DFT results

crystal; space group; system; theory; remark; result
Y₂Si₃; Imm2; -; optB88-vdW; -; volume 21 Å³ per atom
YRu2GeAs; I4mm; -; DFT-LDA; doubtful: it includes the strain energy of another functional's geometry; formation energy -0.7 eV per atom
CdAs₂; I4₁22; (001)-plane biaxial strain: -3%; DFT (PBEsol); -; volume 24 Å³ per atom
In₂SrBa₂AsP₃; Cm; -; PET-MAD-S 1.6 (machine-learned potential); -; bulk modulus 42 GPa